DFT results

Calculations on Ag<sub>5</sub>AuZn<sub>6</sub> (Immm) with DFT (r2SCAN) yield a Fermi-level density of states of 0.22 per eV per atom.

Calculations on K<sub>3</sub>Ag<sub>2</sub>CdCl<sub>9</sub> (P-3m1) with r2SCAN+rVV10 yield a Fermi-level density of states of 0.21 per eV per atom.

Calculations on LaPd<sub>12</sub>Bi<sub>3</sub> (P4/mmm) with DFT (r2SCAN) yield a Fermi-level density of states of 0.45 per eV per atom.

With DFT (r2SCAN), we obtain for ordered Ba<sub>0.625</sub>Sr<sub>0.125</sub>Ca<sub>0.25</sub> (Cmcm) a Fermi-level density of states of 0.92 per eV per atom.

Calculations on MnRuIrGe (F-43m) with DFT (r2SCAN) yield a Fermi-level density of states of 0.34 per eV per atom.

With DFT (r2SCAN), we obtain for Ca<sub>4</sub>Cd<sub>3</sub>In (I4/mmm) a Fermi-level density of states of 0.54 per eV per atom.

With DFT (r2SCAN), we obtain for LaCu<sub>2</sub>Zn<sub>5</sub> (Immm) a Fermi-level density of states of 0.46 per eV per atom.

Calculations on Ti<sub>3</sub>Al<sub>2</sub> (R-3m) with DFT (r2SCAN) yield a Fermi-level density of states of 0.51 per eV per atom.

With DFT (r2SCAN), we obtain for CaAu<sub>5</sub>Ge<sub>2</sub> (Immm) a Fermi-level density of states of 0.29 per eV per atom.

Calculations on Pt<sub>5</sub>Cu<sub>2</sub>Au (Pbam) with DFT (r2SCAN) yield a Fermi-level density of states of 0.91 per eV per atom.

Calculations on ZrRh<sub>5</sub>In<sub>2</sub> (I4/mmm) with DFT (r2SCAN) yield a Fermi-level density of states of 0.68 per eV per atom.

Calculations on BaAu<sub>2</sub>In (P6<sub>3</sub>/mmc) with DFT (r2SCAN) yield a Fermi-level density of states of 0.51 per eV per atom.

With DFT (r2SCAN), we obtain for Zr<sub>3</sub>Cu<sub>2</sub> (I4/mmm) a Fermi-level density of states of 0.72 per eV per atom.

Calculations on Ba8RhPdPt2 (Cmmm) with DFT (r2SCAN) yield a Fermi-level density of states of 0.43 per eV per atom.

Calculations on LaTi<sub>2</sub>Al<sub>20</sub> (Fd-3m) with DFT (r2SCAN) yield a Fermi-level density of states of 0.31 per eV per atom.

With DFT (r2SCAN), we obtain for Sr2Rh3Pt (R-3m) a Fermi-level density of states of 0.76 per eV per atom.

With DFT (r2SCAN), we obtain for Hf<sub>3</sub>Pt<sub>12</sub>Al (P4/mmm) a Fermi-level density of states of 0.29 per eV per atom.

Calculations on NiPd<sub>8</sub>Al<sub>2</sub> (Immm) with DFT (r2SCAN) yield a Fermi-level density of states of 0.52 per eV per atom.

With DFT (r2SCAN), we obtain for TaNiCu (P-6m2) a Fermi-level density of states of 0.66 per eV per atom.

With DFT (r2SCAN), we obtain for SrPdP<sub>2</sub> (Cmcm) a Fermi-level density of states of 0.30 per eV per atom.

With DFT (r2SCAN), we obtain for Hf4Zr2In3N3 (C2/c) a Fermi-level density of states of 0.36 per eV per atom.

Calculations on CaCo4P2 (P42/mnm) with DFT (r2SCAN) yield a Fermi-level density of states of 0.73 per eV per atom.

Calculations on Y<sub>3</sub>Fe<sub>3</sub>Bi (P6<sub>3</sub>/m) with DFT (r2SCAN) yield a Fermi-level density of states of 0.63 per eV per atom.

With DFT (r2SCAN), we obtain for Gd<sub>3</sub>RhAu<sub>2</sub>In<sub>3</sub> (P-62m) a Fermi-level density of states of 0.56 per eV per atom.

Calculations on V<sub>10</sub>Ge<sub>6</sub>C (P-31m) with DFT (r2SCAN) yield a Fermi-level density of states of 0.69 per eV per atom.

Calculations on ZrVCo4 (F-43m) with DFT (r2SCAN) yield a Fermi-level density of states of 0.87 per eV per atom.

With DFT (r2SCAN), we obtain for CaMg<sub>4</sub>In<sub>15</sub> (P4/mmm) a Fermi-level density of states of 0.40 per eV per atom.

Calculations on Ni<sub>3</sub>CrSe<sub>2</sub>S<sub>2</sub> (Cmm2) with DFT (r2SCAN) yield a Fermi-level density of states of 0.72 per eV per atom.

With DFT (r2SCAN), we obtain for Pd<sub>2</sub>ZrSn (P6<sub>3</sub>/mmc) a Fermi-level density of states of 0.68 per eV per atom.

With DFT (r2SCAN), we obtain for LaRhZn (Pnma) a Fermi-level density of states of 0.49 per eV per atom.

Calculations on Bi<sub>2</sub>AmO<sub>4</sub>Br (P4/mmm) with DFT (r2SCAN) yield a Fermi-level density of states of 0.090 per eV per atom.

Calculations on MgHfZr<sub>6</sub> (P4/mmm) with DFT (r2SCAN) yield a Fermi-level density of states of 1.24 per eV per atom.